Computed values

Task: estimate the AM05 result for Sn5SiGe6 (P3m1) (-3% biaxial strain in the (0001) plane).
Answer: atomic volume 26 Å3/atom